Computed values

| compound | symmetry | case | functional | remark | result |
|---|---|---|---|---|---|
| Sn(NMe2)4 adsorbed on GaN(0001), with NH2 on three in four of the top Ga atoms and NH3 on the rest | - | adsorbed without dissociation, 0.95/nm² | r2SCAN+rVV10 | the slab has an unscreened polarization field | sum of the net atomic Bader charges over the adsorbate 0.00 e; shift in the local vacuum level above the surface upon adsorption -0.19 eV |
| hexagonal La2O3 | P-3m1 | N substituting for O adjacent to N substituting for O, charge -1, spin 1/2, on the O site with 6 La at a mean 2.73 Å and the O site with 4 La at a mean 2.39 Å, about Cs symmetry, nucleus: La with 6 O at 2.37 to 2.80 Å and 1 N at 2.74 Å, 2.74 Å from the atom with the most spin | DD-PBE0 on HSE06 geometries | this charge is never the stable one; the isotropic part lacks core polarization | isotropic HFCC for lanthanum-139 -20.1 MHz; anisotropic HF constant b of ¹³⁹La (defined by A∥ = a + 2b) -1.89 MHz |
| clean GaP(110) | - | reaction As (adatom) + P (top layer) → As (top layer) + P (adatom) (an adatom's exchange into the top layer), 1.25 nm² cell | RPBE//r2SCAN+rVV10 | not checked against measurements | ΔrE 0.33 eV |
| non-crystalline Ga-Zn oxide of metal composition Ga:Zn = 1:2 | - | O atom (bonded to 1 Ga and 3 Zn; 3.91 Å from the defect) at interstitial H (charge -1; as a hydroxyl; nearest metals Zn at 2.4 Å, Zn at 2.5 Å, Ga at 2.6 Å, Zn at 2.7 Å and Ga at 3.2 Å) | r²SCAN | not checked against measurements; a learned potential made the glass; the structure isn't a minimum in HSE06; metals trap two of the electrons, and in HSE06 such forms are almost never as stable as charge +1; includes a lasting rearrangement of the glass; without the cell's charged background, about 0.2 eV higher per unit of positive charge; with the core hole its sign may differ | O 1s XPS binding energy shift (initial-state approximation) referenced to the mean of all O sites in the defect-free film 0.80 eV; initial-state O 1s core-level binding energy shift relative to the same atom in the defect-free structure 0.58 eV |